MoO2Cl2 adsorbed on bare Si(111), with adatoms and rest atoms (2×2), coverage 0.65 per nm², reacted: split into MoO2Cl (on Si) and Cl (on Si), 1 Mo-Cl bond opened by rev-vdW-DF2//r²SCAN+rVV10 (remark: the same calculation in r2SCAN+rVV10 missed its lab check; other products may be lower) => reaction energy for chemisorption from the gas, with reaction at the surface (negative = exothermic) -3.36 eV
SiMe3(NHSiMe3) adsorbed on bare GaN(10-10), coverage 0.55 per nm², reacted: split into Si2C5H16N (on Ga and N) and CH3 (on Ga), 1 Si-C bond opened by ωB97M-V//r²SCAN+rVV10 (remark: not checked against measurements; other products may be lower) => reaction energy for chemisorption from the gas, with reaction at the surface (negative = exothermic) -3.77 eV
ZrCp(NMe2)3 adsorbed on hydroxylated monoclinic HfO2(001), with 7.6 bridging OH per nm², coverage 0.95 per nm², reacted: ZrC11H24N3 (with H from the surface, on Hf and O), 3 Zr-C bonds opened by HSE06-D3//r²SCAN+rVV10 (remark: not checked against measurements; other products may be lower) => reaction energy for chemisorption from the gas, with reaction at the surface (negative = exothermic) -2.17 eV
SiH3(NMe2) adsorbed on AlN(0001), with OH on three in four of the top Al atoms and H2O on the rest, coverage 1.00 per nm², reacted: SiC2H10N (with H from the surface, unbound) by ωB97M-V//r²SCAN+rVV10 (remark: not checked against measurements; the slab has an unscreened polarization field; the surface is metastable, as it has a lower form; other products may be lower) => reaction energy for chemisorption from the gas, with reaction at the surface (negative = exothermic) -0.66 eV